First-principles data

Task: estimate the r2SCAN result for RbSbO5H4 (P-1).
Answer: hole mass (at 26° from [1−11]) 14 m_e, hole mass (at 14° from the normal to the ac plane) 23 m_e and hole mass (at 18° from c) 33 m_e

Task: estimate the r2SCAN+rVV10 result for C14H11NO4S (P-1).
Answer: hole mass (along a) 6.6 m_e

Task: estimate the r2SCAN result for Cs2Cu2F7 (cesium copper fluoride) (C2/m).
Answer: hole mass (at 8° from the normal to the ab plane) 6.3 m_e, hole mass (at 8° from a) 8.9 m_e and hole mass (along b) 25 m_e

Task: estimate the r2SCAN result for lead-zinc melilite (ZnPb2Si2O7).
Answer: hole mass (in the ab plane) 2.9 m_e and hole mass (along c) 9.0 m_e

Task: estimate the r2SCAN+rVV10 result for C16H7CuN9 (P-1).
Answer: hole mass (at 2° from a) 3.4 m_e and hole mass (at 7° from c) 12 m_e

Task: estimate the r2SCAN+U result for FeVO4·H2O (P-1).
Answer: hole mass (at 8° from c) 2.8 m_e, hole mass (at 3° from b) 9.1 m_e and hole mass (at 2° from the normal to the bc plane) 47 m_e

Task: estimate the r2SCAN+rVV10 result for C4H7I2NS2 (Cc).
Answer: hole mass (at 3° from a) 5.6 m_e, hole mass (along b) 6.0 m_e and hole mass (at 3° from the normal to the ab plane) 23 m_e

Task: estimate the r2SCAN+rVV10 result for SnF2 (tin fluoride) (C2/m).
Answer: hole mass (at 11° from [101]) 0.71 m_e, hole mass (along b) 3.0 m_e and hole mass (at 9° from [10−1]) 4.8 m_e

Task: estimate the r2SCAN+rVV10 result for LiBaNdS3 (lithium barium neodymium sulfide) (Pnma).
Answer: hole mass (along a) 1.3 m_e, hole mass (along c) 1.4 m_e and hole mass (along b) 1.7 m_e

Q: What does r2SCAN+rVV10 give for LiTlHgS2 (lithium thallium mercury sulfide) (C2/m)?
A: The hole mass (along b) is 0.58 m_e, the hole mass (at 9° from the normal to the ab plane) is 1.1 m_e and the hole mass (at 9° from a) is 1.2 m_e.

Q: What does r2SCAN give for Sm3AuO6 (samarium gold oxide) (P-1)?
A: The hole mass (at 7° from the normal to the ab plane) is 1.5 m_e, the hole mass (at 5° from b) is 1.8 m_e and the hole mass (at 5° from a) is 4.6 m_e.

Q: What does r2SCAN+U+rVV10 give for Ti3TeCl7 (P3m1)?
A: The hole mass (in the ab plane) is 3.3 m_e and the hole mass (along c) is 6.8 m_e.

Task: estimate the r2SCAN result for KGeH3 (P21/m).
Answer: hole mass (along [10−1]) 0.72 m_e, hole mass (at 21° from [101]) 1.9 m_e and hole mass (along b) 2.2 m_e

Q: What does r2SCAN+U give for MnFe3(PO4)4 (Pmn21)?
A: The hole mass (along a) is 4.1 m_e, the hole mass (along c) is 8.2 m_e and the hole mass (along b) is 8.7 m_e.

Q: What does r2SCAN+rVV10 give for K3Np3HfS8 (potassium neptunium hafnium sulfide) (R-3m)?
A: The hole mass (in the ab plane) is 0.77 m_e and the hole mass (along c) is 26 m_e.

Q: What does r2SCAN+rVV10 give for InN3H9Cl3 (P-1)?
A: The hole mass (at 7° from [01−1]) is 2.8 m_e, the hole mass (at 15° from [1−1−1]) is 8.4 m_e and the hole mass (at 12° from a) is 35 m_e.